Ca2IrZn3 in R-3m | r²SCAN | volume 18 Å³ per atom
NbMnNiPt in Pmmm | r²SCAN | site moments (Nb) -0.79 μB | site moments (Mn) 3.06 μB
LiScPdIn in F-43m | r²SCAN | states at the Fermi level per eV per atom of its element (Sc 3d) 1.43 | states at the Fermi level per eV per atom of its element (Pd 4d) 0.26 | states at the Fermi level per eV per atom of its element (In 5s) 0.018 | states at the Fermi level per eV per atom of its element (In 5p) 0.90
Ba3Ga4Sn4 in Immm | r²SCAN | unscreened plasma energy of free electrons 3.47 eV | least unscreened plasma energy over polarisations 1.73 eV | lowest plasmon 11.03 eV | sunlight absorbed by an opaque piece 46 % | daylight through a 10 nm film 22 % | width of hyperbolic range 0.00 eV
KLi2VCl6 in R-3 | r2SCAN+U+rVV10 | field gradient Vzz (K) -1.56 ×10²¹ V/m² | field gradient's asymmetry (K) 0.00 | quadrupole coupling size (K) 2.27 MHz | highest NQR line (K) 1.13 MHz | field gradient Vzz (Li) 0.013 ×10²¹ V/m² | field gradient's asymmetry (Li) 0.00
Ca2CoRu3B4 in P-4m2 | r²SCAN | colour CIELAB (L*) 66 | colour CIELAB (a*) 4 | colour CIELAB (b*) 2 | colour CIELAB (C*) 4
Pt2ZrSi in Cmcm | r²SCAN | resistivity times mean free path along worst axis 36.7 ×10⁻¹⁶ Ω m²
PtAu2Zn7 in P3m1 | r²SCAN | nearest neighbours (Pt–Zn) 2.49 Å | nearest neighbours (Au–Zn) 2.54 Å | nearest neighbours (Zn–Zn) 2.59 Å
LiV4Ru5 in P4/mmm | r²SCAN | mean interband ε2 from 800 to 2500 nm 45
TaZn2In in P4/mmm | r²SCAN | reflectance (450 nm) 49 % | reflectance (550 nm) 52 % | reflectance (633 nm) 46 % | reflectance (650 nm) 45 %
CuAuSi2 in P2/m | r²SCAN | energy of formation 0.0 eV per atom
Sc3Ni3In in Cmcm | r²SCAN | reflectance (450 nm) 51 % | reflectance (550 nm) 52 % | reflectance (633 nm) 53 % | reflectance (650 nm) 53 %
Pd3BiP in Pnma | r²SCAN | field gradient Vzz (Bi) 18.5 ×10²¹ V/m² | field gradient's asymmetry (Bi) 0.62 | quadrupole coupling size (Bi) 189 MHz | highest NQR line (Bi) 30.4 MHz | field gradient Vzz (P) -1.88 ×10²¹ V/m² | field gradient's asymmetry (P) 0.58
SnSO4 in P-1 | r2SCAN+rVV10 | electrons per atom (filled shells, O 2p) 4.9 | band centre from the valence band top (filled shells, O 2p) -4.06 eV
C14H16N2OPd in P-1 | r2SCAN+rVV10 shifted to the HSE06 gap | refractive index at long wavelengths 1.90 | electronic permittivity 3.62 | refractive index at 589 nm 2.00 | birefringence at long wavelengths 0.427 | birefringence at 589 nm 0.498 | Abbe number 11
V2WRu9 in R3m | r²SCAN | permittivity at 633 nm (ε1) -2.8 | permittivity at 633 nm (ε2) 47
Pd4Au2Bi3 in C2/m | r²SCAN | plasma frequency 3.94 eV | rms Fermi velocity 6.46 ×10⁵ m/s | resistivity times mean free path 21.7 ×10⁻¹⁶ Ω m² | lowest plasma frequency 3.45 eV | highest plasma frequency 4.22 eV | resistivity times mean free path along best axis 19.5 ×10⁻¹⁶ Ω m²
C10H7BrN2O2 in P-1 | r2SCAN+rVV10 | electrons per atom (filled shells, N 2p) 3.2 | band centre from the valence band top (filled shells, N 2p) -5.82 eV | electrons per atom (filled shells, Br 4p) 5.0 | band centre from the valence band top (filled shells, Br 4p) -3.20 eV
Ag2RhBr6 in P-31m | r2SCAN+rVV10 | resistivity times mean free path along worst axis 43.4 ×10⁻¹⁶ Ω m² | spin polarisation of current -79 %
CaAgBi2 in P4/nmm | r2SCAN+rVV10 | colour CIELAB (L*) 71 | colour CIELAB (a*) 26 | colour CIELAB (b*) 3 | colour CIELAB (C*) 26
BaSeO4 in P2_1/c | r²SCAN | field gradient Vzz (Ba) 6.63 ×10²¹ V/m² | field gradient's asymmetry (Ba) 0.51 | quadrupole coupling size (Ba) 37.9 MHz | highest NQR line (Ba) 19.7 MHz | field gradient Vzz (Se) 1.05 ×10²¹ V/m² | field gradient's asymmetry (Se) 0.88
Y2Cu2O5 in Pnma | r²SCAN | largest spin moment within a sphere 0.54 μB | best other order less best altermagnet -2.8 meV per magnetic atom
Hf3Pd12Ga in P4/mmm | r²SCAN | states at the Fermi level per eV per atom of its element (Hf 5d) 0.18 | states at the Fermi level per eV per atom of its element (Pd 4d) 0.043 | states at the Fermi level per eV per atom of its element (Ga 4s) 0.031 | states at the Fermi level per eV per atom of its element (Ga 4p) 0.17
C10H14O2 in P2_1/c | r2SCAN+rVV10 | energy of formation -0.2 eV per atom
BaSrIn2Ge2 in P-3m1 | r²SCAN | permittivity at 633 nm (ε1) 7.7 | permittivity at 633 nm (ε2) 15
Ba2CuSn3 in Fmmm | r²SCAN | shear modulus 28.5 GPa | Young's modulus 69.7 GPa | Poisson ratio 0.22 | density 5.86 g/cm³ | hydrostatic bulk modulus 40.0 GPa | universal anisotropy index 0.27
Ca2ZnAl in Amm2 | r²SCAN | mean Bader basin volume (Ca) 16.7 Å³ | mean Bader basin volume (Zn) 36.7 Å³ | mean Bader basin volume (Al) 36.6 Å³
NaSrCrF6 in P2_1/c | r2SCAN+U | energy of formation -3.5 eV per atom
KRaCl3 in R-3 | r2SCAN+rVV10 shifted to the HSE06 gap | onset of direct absorption at 1 per μm 6.26 eV | calculated onset above band gap 0.06 eV | onset of direct absorption at 10 per μm 6.90 eV | direct absorption at 589 nm 0.00 per μm | efficiency of an ideal solar cell 0.5 μm thick by direct absorption 0.0 %
CaNiTi(PO4)3 in R3c | r2SCAN+U | nearest neighbours (P–O) 1.51 Å | nearest neighbours (Ti–O) 1.88 Å | nearest neighbours (Ni–O) 1.93 Å | nearest neighbours (Ca–O) 2.34 Å
Sr3Cu2Al9 in Immm | r²SCAN | elastic constant (C44) 51.9 GPa | elastic constant (C55) 51.2 GPa | elastic constant (C66) 47.5 GPa
TaFe4Sn in F-43m | r²SCAN | log moment slope with log volume 0.92 | hydrostatic bulk modulus 169 GPa